Calculated properties

Mn substituting for Fe in Co2FeSi (P4/mmm) (1 in 8) was studied in DFT-r2SCAN, where its density of states within about 0.4 eV of the Fermi level equals 0.290 states/eV per atom, its spin polarisation near the Fermi level equals 12.62 %, its net spin moment of the cell equals 46.07 μB and its largest spin moment on one atom equals 3.383 μB.

Within DFT-r2SCAN, Mn substituting for Cr (Mn_{Cr}) (site 1 of 4) in KCr3S5 (C2/m) (1 in 12) (remark: not the ground state) is found to have a net spin moment of the cell of 37 μB and a largest spin moment on one atom of 3.866 μB.

The neutral H interstitial (H_{i}) in Zr2NbSi2 (P4/mbm) (30-atom cell) was studied in OFR2, where its density of states within about 0.4 eV of the Fermi level equals 0.429 states/eV per atom.

Within HSEsol, a (1 1 0) slab of Pt2AgB (P21/m) (12.5 Å film) is found to have a density of states within about 0.2 eV of the Fermi level of 0.230 states/eV per atom.

HfTi3CrN4 (Cm) was studied in HSE03 (remark: doubtful: it includes the strain energy of another functional's geometry), where its energy of mixing from Ti4CrN4 and Hf4CrN4 in the I4/m structure equals 22.92 meV/atom.

The (100) surface of Cu7GaSi2 (I4/mmm) (7.9 Å film) was studied in DFT-HSE06 (remark: doubtful: it includes the strain energy of another functional's geometry), where its surface energy equals 1.06 J/m2.

Y3Au4Ga2 (C2/m) was studied in DFT-r2SCAN, where its shortest distance between two atoms equals 2.561 Å.

Pt substituting for Ti (12-fold site) in Ti5Se4 (I4/m) (1 in 15) was studied in v2-sregTM, where its density of states within about 0.4 eV of the Fermi level equals 0.765 states/eV per atom.